DFT results

- C40 titanium disilicide (P6222, hexagonal): HSE06 hybrid DFT density of states within about 0.4 eV of the Fermi level 0.320 states/eV per atom
- Rb2ZnTe2 (Ibam), P substituting for Te, 1 in 12: r2SCAN meta-GGA substitution energy 2.14 eV
- Y4Ag3Zn (P4/mmm), (110) surface, 7.5 Å film: HISS (remark: doubtful: it includes the strain energy of another functional's geometry) surface energy 1.13 J/m²
- ZrAu (P4/mmm), (101) surface, 9.8 Å film: LDA+SOC (remark: doubtful: it includes the strain energy of another functional's geometry) surface energy 1.69 J/m²
- Mg2VI6 (C2/m, monoclinic): rVV10 volume 33.9 Å³ per atom
- InGa3AsSb3 (Cm, monoclinic): PET-MAD-S 1.6 (machine-learned potential) volume 28.9 Å³ per atom
- In2Ga2TeSe2S (Pm, monoclinic): rev-vdW-DF2 formation energy -0.47 eV per atom
- Zr3N2 (Immm), neutral N vacancy, 35-atom cell: r2SCAN meta-GGA mean outward shift of the defect site's first shell of neighbours 0.052 Å, largest shift of a host atom 0.076 Å
- Mn2Fe2Co3Ni9 (Pmm2): MS0 density of states within about 0.4 eV of the Fermi level 0.461 states/eV per atom, spin polarisation near the Fermi level -19.76 %, largest spin moment on one atom 3.556 μB
- Nb3MoRu (C2/c, monoclinic), tungsten at the molybdenum position (W_Mo), 1 in every 6 substituted: MS1 density of states within about 0.4 eV of the Fermi level 0.488 states/eV per atom
- Zr3ZnN (110) (Cmcm, orthorhombic), 9.5 Å slab: CHGNet 0.3.0 (machine-learned potential) surface energy 1.22 J/m²
- Ir2Cu3Al5 (C2/m, monoclinic): r2SCAN meta-GGA mean distance from Ir to its 12 nearest neighbours 2.647 Å
- BaScCuSe3 (010) (P21/m, monoclinic), 4.0 Å slab: DFT (PBEsol) ionization energy 5.06 eV
- FeOsAl4 (Pmc21, orthorhombic): HSE06 hybrid DFT magnetic moment 0.35 μB per atom
- Ir2Al3 (P-3m1, trigonal): r2SCAN meta-GGA lattice constant a 4.178 Å, lattice constant c 5.122 Å
- Mg2Pt3Pd8 (010) (P-1, triclinic), 17.7 Å slab: HSE06 hybrid DFT work function 4.45 eV